Simulation summary

Task: estimate the DFT-PBEsol result for a (001)-oriented HgPd surface [P213] (13.0 Å thick).
Answer: density of states within about 0.2 eV of the Fermi energy 0.320 states/eV per atom

Q: What does DFT-PBEsol give for the (11-20) surface of HfAuAl [P63/mmc] (6.7 Å film)?
A: The density of states within about 0.2 eV of the Fermi energy is 0.881 states/eV per atom.